Calculated properties

| Formula | Symmetry | Method | Remark | Enthalpy of mixing ΔH_mix from the Cm end members In4AlAs3Sb2 and In4AlN3Sb2 [meV per atom] |
|---|---|---|---|---|
| In4AlAsN2Sb2 | #8 | DFT (r2SCAN) | doubtful: the cell and its end members may not have kept one structure | 61.71 |